First-principles data

We ran r²SCAN+rVV10 shifted to the HSE06 gap on C12H13F3N2O5 (space group P1) and found that its index of refraction at 45° to the a-axis for a wavelength of 589 nm is 1.55, its refractive index at 589 nm in a direction 31° from the b axis is 1.91 and its 589 nm index of refraction with vibration direction nearly normal to (001) is 2.08.
When RbFe2Se3 (space group Cmcm) is calculated with r²SCAN+rVV10 shifted to the HSE06 gap, the refractive index at 589 nm for light polarized along a is 3.32, the refractive index nb at 589 nm is 2.75 and the refractive index along the c axis at 589 nm is 3.35.
We ran r²SCAN+U shifted to the HSE06 gap on CuMn2(PO4)2 (space group P-1) and found that its refractive index n for 589 nm light polarised at 22° to the c axis is 1.71, its refractive index at 589 nm in a direction 16° from the b axis is 1.85 and its index of refraction at 39° to the a-axis for a wavelength of 589 nm is 2.00.
When GaTeF (space group Pm) is calculated with r²SCAN+rVV10 shifted to the HSE06 gap, the index of refraction at 6° to the a-axis for a wavelength of 589 nm is 2.33, the 589 nm index of refraction with vibration direction nearly normal to (001) is 2.73 and the refractive index nb at 589 nm is 2.92.